When a Zn atom (bonded to 4 O; 3.76 Å from the defect) at an O vacancy (charge 0; the missing O was bonded to 1 In and 3 Zn; nearest metals Zn at 1.7 Å, Zn at 1.9 Å, In at 2.0 Å, Zn at 2.5 Å and Ga at 3.5 Å) in am-InGaZnO₄ is calculated with LAK on r2SCAN geometries (remark: such values missed their lab check; a learned potential made the glass; it may ionize in a larger cell), the ⁶⁷Zn quadrupole coupling constant (C_Q) is 17.5 MHz.